Simulation summary

According to DFT (r2SCAN), PdTh<sub>2</sub>N<sub>2</sub> [I4/mmm, No. 139] has a mass density of 9.79 g/cm3, an energy relative to the most stable decomposition products of 88 meV/atom and an energy of cohesion of 6.60 eV/atom.